Computed values

crystal & symmetry & system & theory & calculated direct gap E$_{g}$,dir [eV] \\
\hline
Li$_{2}$CdGeSe$_{2}$Te$_{2}$ & Fmm2 & - & r2SCAN meta-GGA & 0.901 \\
ordered Ga$_{0.5}$Al$_{0.5}$Se & P-6m2 & under biaxial strain of -3% in the (0001) plane & DFT-LDA & 1.975 \\